According to LAK, InGaPAs (100) (Pmm2, no. 25) (thickness t = 10.1 Å) has an ionization potential (IP) of 5.27 eV.
At the r²SCAN level, LaPdAuSn2 (P4/nmm, no. 129) shows a unit-cell edge length a of 4.662 Å and a unit cell dimension c of 10.79 Å.
According to vdW-DF3-opt1, the (001) surface of TlZnCl3 (C2/m) (9.7 Å film) (remark: doubtful: it includes the strain energy of another functional's geometry) has a γ_surf of 0.13 J/m^2.
At the LDA level, a 2D sheet of SbTeBr (P3m1, no. 156) (N = 5 layers) (remark: doubtful) shows a work function of 6.21 eV.
At the r²SCAN level, the (010) surface of Sr4Ca3Au2 (C2/m) (6.2 Å film) shows an average nearest-neighbour interatomic distance of 3.144 Å, a film thickness (nucleus to nucleus) of 5.915 Å and a minimum nearest-neighbour distance of 2.972 Å.
According to HSE06, the (110) surface of Zr4VCN4 (I4mm) (6.8 Å film) has a DOS within ~0.2 eV of E_F of 0.163 states/eV per atom, a degree of spin polarisation around E_F of -18.23 % and a max. atomic spin moment m_s of 1.498 μB.
At the PBEsol level, Ti2N (10-11) (P-31m, no. 162) (thickness t = 12.9 Å) shows a γ_surf of 2.52 J/m^2.
At the r²SCAN level, Ba2Sr2PBr5 (Immm, no. 71) shows a CBM effective mass of 0.52 m_e.